First-principles data

a-InGaZnO4 (cooling rate 3 K/ps), O atom (bonded to 2 In, 1 Ga and 1 Zn; 3.42 Å from the defect) at an O vacancy (charge 0; the missing O was bonded to 1 Ga and 2 Zn; nearest metals Ga at 1.4 Å, Zn at 1.8 Å, Zn at 1.9 Å, Ga at 2.9 Å and Ga at 3.0 Å)
functional: HSE06 on r2SCAN geometries
remark: such values missed their lab check; a learned potential made the glass
C_Q (e²qQ/h) of ¹⁷O: 1.57 MHz